Computed values

Calculations on ScInAl2N4 (space group I-4) (-3% biaxial strain in the (001) plane, other dimensions held) with PBEsol yield a total (electronic + ionic) dielectric constant of 10.
Calculations on monoclinic SnGeSi2O8 (space group Pm) with LDA yield a CBM effective mass of 0.34 m0.
Calculations on tetragonal ordered Si1.5Sn0.5C (space group I-4m2) with PET-OMat-S (machine-learned potential) (remark: without LO-TO splitting) yield an ω_max(Γ) of 795 cm-1.
Experimentally, unstrained Mg2Ge (Fm-3m) has a Debye temperature of 363 K. Calculations on cubic magnesium germanide (in the unit cell of Mg2Si) with optB88-vdW yield a Poisson's ratio (Voigt–Reuss–Hill average) of 0.172, a v_L (polycrystal) of 6.076 km s⁻¹, a polycrystalline transverse sound velocity of 3.826 km s⁻¹ and a Debye temperature from elastic wave velocities of 449.3 K.
With PBEsol, we obtain for tetragonal Al6P5As (space group P-4m2) a total (electronic + ionic) dielectric constant of 11.
Calculations on monoclinic TiPtPd2Si4 (space group Pm) (uniaxial strain ε = -1% along [010]) with PET-OMAD-S (machine-learned potential) yield an atomic volume of 15 Å³ per atom.
With HSE06, we obtain for ScRh3C (space group Pm-3m) (on the lattice of ErRh3C) a computed VBM–CBM gap of 0.0 eV.
Calculations on a two-dimensional crystal of HfNbS4 (+2% in-plane biaxial strain) with PBEsol yield a DOS near E_F (about ±0.2 eV) of 0.438 states/eV per atom, a strain energy of 8.449 meV per atom and an avg. in-plane σ_2D (tension > 0) of 1.984 N/m.